| compound | space group | system | theory | remark | result |
|---|---|---|---|---|---|
| single Sb impurity in OSG (SiCOH) with a CH3/Si ratio of 1 | - | most stable site in each amorphous cell, cell-averaged | r2SCAN | not checked against measurements; the glass is a bond-switching model | E(+2/+1) - E_VBM 0.13 eV; E(+1/0) - E_VBM 2.08 eV; E(0/−1) - E_VBM 4.41 eV |
| gaseous 1,1-dimethylhydrazine (Me2NNH2) | - | C atom (bonded to 3 H and N; one of 2 alike), isolated molecule | r²SCAN ΔSCF on r²SCAN+rVV10 geometries | - | C 1s binding energy (referenced to the vacuum level, calibrated to one measured line) 291.26 eV; C 1s CLS relative to C coordinated to 4 H in an isolated CH4 molecule 0.42 eV; initial-state part of BE(C 1s) − BE(1s of C bonded to 4 H in CH4 gas) 0.91 eV; final-state term of ΔBE(C 1s) vs. gas-phase CH4 (reference C bonded to 4 H) -0.49 eV |
| gaseous RhO2 | - | name: rhodium dioxide | ωB97M-V//ωB97X-D3(BJ) | spin-contaminated | Rh 4d character of the vertically ionized orbital 35 %; Rh 5s character of the vertically ionized orbital 31 %; O 2p character of the vertically ionized orbital 29 %; weight of the vertical-ionisation hole orbital outside the span of the occupied free-atom shells 5 %; hole-orbital RMS radius (vertical ionisation) 1.5 angstrom |
| 4H-carborundum | P6_3mc | Ag substituting for Si, 4H polytype, neutral defect on the hexagonal Si site with 3 unpaired electrons | HSE06 | from a small supercell, whose images affect the defect strongly | silver–carbon distance for the 3 closest carbon neighbors 2.12 angstrom; k_stretch(Ag–C) for the 3 nearest C atoms 6.7 eV/Å²; 4th shortest Ag–C interatomic distance 2.14 angstrom; spring constant along the line from silver to the 4th closest carbon atom 5.9 eV/Å² |
| gas-phase dissociative ionization e⁻ + dmp → (CH3)2NCH2CH2CH + H⁺ + 2 e⁻ | - | parent molecule: 3-dimethylaminopropyl radical | CCSD(T)//ωB97X-D3(BJ) | not checked against measurements; a ground state's spin is unsure | 0 K thermochemical threshold energy 18.20 eV |
| monoclinic HfO2 | P21/c | Zr on Hf's site next to a vacancy of O, on the O site with 3 Hf neighbours at a mean 2.08 Å, net spin 0 μB at charge +2 and 1 μB at charge +1 | HISS | such values missed their lab check | Eem^vert (e⁻ capture, initial q = +2) 1.10 eV; optical ionization energy (vertical) for electron detrapping from charge +1 3.68 eV |
| α-cristobalite SiO2(101) with 4.9 single silanols per nm² | - | reaction O-H* + BMe3 → O-BMe2* + CH4 (first ligand exchange), 1.63 nm² cell | r²SCAN+rVV10 | charges from the smooth valence density | Bader charge on the reacting O atom in the transition state -1.49 e; Bader charge on the reacting H atom in the transition state 0.47 e; Bader charge on the reacting B atom in the transition state 2.01 e; Bader charge on the reacting C atom in the transition state -0.67 e |
| reaction RuO4* → RuO3* + O* on Al-terminated RuAl(100) precovered with 16.7 O per nm² | - | periodic surface cell of 1.07 square nanometres | harmonic transition-state theory on RPBE//rev-vdW-DF2 | the surface itself rearranges; the layer rearranges into a lower form than its reference; an adsorbed state may be short-lived; the layer has a lower arrangement that the search missed; may be too fast, as any rise to the separated fragments isn't counted; a reactant or product has no intact minimum | log10 of the reverse rate constant in s⁻¹ at 300 °C, per site at unit coverages -4.9 |
| LaScO3 perovskite | - | P21/m film in (001) orientation, strained +1% along both in-plane directions, a ≤ b in the pseudocubic basis | PBEsol on r²SCAN+rVV10 geometries | not checked against measurements | mean Z*aa(O) -2.78 e; average Born effective charge of O along the b axis -2.66 e; mean cc component of the Born effective charge tensor of O -2.80 e |
| pristine Rh(111) | - | surface Rh atom (bonded to 9 Rh, and to N of the adsorbate; 0.1 Å above the adsorbate-free surface's top heavy atom; one of 3 alike) beside intact adsorbed benzotriazole, adsorption density 1.01 nm⁻² | RPBE ΔSCF on r²SCAN+rVV10 geometries | its lab check passed, but had no case like this | Rh 3d5/2 core-electron binding energy (CEBE) from EF on a scale anchored to one measured line 306.94 eV; binding energy offset of the rhodium 3d5/2 photoemission peak from the substrate's own peak -0.28 eV |
| the hcp Ru(0001) / 4 atomic planes of rock-salt TiN(001) / hcp Ru(0001) junction | - | listed from the bottom up, matched at 16:11:16 surface cells, strained by up to 2.1%, each crystal's close-packed rows turned from the last one's by 4° then 4° | r2SCAN | an idealized interface | Bader charge per area on the lower Ru (positive = electron loss) -1.2 e/nm²; total Bader net charge of the TiN divided by cross-sectional area 2.5 e/nm²; net Bader charge per unit area of the upper Ru -1.2 e/nm² |
| amorphous phase of In-Ga-Zn-O with 4:2:3 cation stoichiometry | - | O atom (neighbours Zn at 1.98 Å (which has 4 O), Zn at 2.01 Å (5 O), In at 2.13 Å (5 O), In at 2.24 Å (5 O); 2.95 Å from the defect) at an O vacancy (charge +1; the missing O was bonded to 4 In; nearest metals In at 2.2 Å, In at 2.3 Å, In at 2.4 Å, In at 2.5 Å and In at 3.2 Å) | LAK on r²SCAN geometries | not checked against measurements; a learned potential made the glass; it may ionize in a larger cell; this form is never the stable one in HSE06 | ¹⁷O isotropic hyperfine coupling constant -49.2 MHz; smallest-magnitude principal value of the ¹⁷O hyperfine tensor -42.5 MHz; ¹⁷O hyperfine tensor eigenvalue of second-largest magnitude -42.6 MHz; largest-magnitude ¹⁷O A-tensor principal component -62.5 MHz |
| gas-phase reaction BiH2(NMe2) → BiH2 + NMe2 | - | - | a collision-limit estimate on r²SCAN-D4//PBE0-D3(BJ) | not checked against measurements | upper-bound log10 k(p→∞) at 200 °C, with k in s⁻¹ 2.6; upper-bound log10 k(p→∞) at 300 °C, with k in s⁻¹ 5.3; upper-bound log10 k(p→∞) at 400 °C, with k in s⁻¹ 7.1 |
| diamond cubic elemental silicon | - | substitutional B dopant, charge -1, Td symmetry, atom: the defect's B, with 4 Si as neighbours | r2SCAN | - | highest local vibrational mode (LVM) frequency with only this atom allowed to move 565 cm-1; second-highest vibrational wavenumber from the single-atom partial Hessian (all other atoms frozen) 565 cm-1; single-atom vibrational frequency in the softest direction with all other atoms frozen 559 cm-1 |
| a-InGaZnO4 | - | In atom (bonded to 6 O; to 5 O without the defect; 3.78 Å from the defect) at interstitial H (charge -1; as a hydroxyl; nearest metals In at 2.6 Å, Zn at 2.6 Å, Ga at 2.7 Å, Ga at 2.8 Å and In at 3.0 Å) | r2SCAN | such values missed their lab check, which had only other elements; a learned potential made the glass; metals trap two of the electrons, and in HSE06 such forms are almost never as stable as charge +1; includes a lasting rearrangement of the glass | C_Q (e²qQ/h) of ¹¹⁵In 288 MHz; asymmetry parameter η of the electric field gradient tensor 0.26 |
| a-In2O3 | - | O atom (bonded to 3 In; 2.84 Å from the defect) at interstitial H (charge +1; as a hydroxyl; nearest metals In at 2.6 Å, In at 2.6 Å, In at 2.8 Å, In at 2.8 Å and In at 3.5 Å) | r2SCAN | not checked against measurements; a learned potential made the glass; without the cell's charged background, about 0.2 eV higher per unit of positive charge; with the core hole its sign may differ | O 1s XPS binding energy shift (initial-state approximation) referenced to the mean of all O sites in the defect-free film -0.01 eV; initial-state chemical shift of the O 1s XPS binding energy from the same atom's defect-free value 0.01 eV |